Computed values

compound; system; method; shortest Al_ads–O_surf bond distance [angstrom]; largest Δd(Al-C) on adsorption [angstrom]
AlEt3 adsorbed on bare hexagonal La2O3(0001); molecular adsorption, coverage 0.83 nm⁻²; r2SCAN+rVV10; 1.82; 0.052